First-principles data

Cr3S4, sheet | LDA | work function: 5.2 eV
AgBr (space group F-43m), +1% biaxial strain in the (001) plane | LDA | electron effective mass: 0.18 m_e [expt.: unstrained AgBr (Fm-3m): electron mass = 0.29 m_e (weighted average over directions)]
Co2NiSn2 (space group P3m1) | WC | density of states within about 0.2 eV of the Fermi level: 0.928 states/eV per atom
zinc-blende GaP (space group F-43m) | GFN1-xTB (tight binding) | transverse speed of sound in a polycrystal: 3.266 km/s | elastic Debye temperature: 382.6 K [expt.: transverse speed of sound = 3.75 km/s, Debye temperature = 450 K (zincblende, 0 K)]